First-principles data

1. Ca5TeS4 (#139): r²SCAN bulk elastic modulus 54 GPa
2. Cd2Sn2As3N (#5): r²SCAN bulk elastic modulus 66 GPa